First-principles data

low-density amorphous InGaZnO4 (5.24 g/cm³), Ga atom (bonded to 4 O; 3.98 Å from the defect) at interstitial H (charge +1; as a hydroxyl; nearest metals Ga at 2.4 Å, Ga at 2.5 Å, Zn at 2.9 Å, Zn at 3.1 Å and Ga at 3.2 Å) by DFT (r2SCAN) (remark: such values missed their lab check; a learned potential made the glass) → ⁷¹Ga QCC (C_Q) -34.0 MHz, quadrupolar asymmetry parameter η_Q 0.19